compound, symmetry, system, functional, remark, result
InGaAlP3, P3m1, "(11-20) surface, 6.0 Å film", PBE0@PBE, -, calculated band gap E_g 1.97 eV
BiSbTeSe2, -, 2D sheet, HSE06, doubtful: it includes the strain energy of another functional's geometry, mixing enthalpy ΔH_mix with respect to BiSbTe3 and BiSbSe3 in the same 2D structure 14.73 meV/atom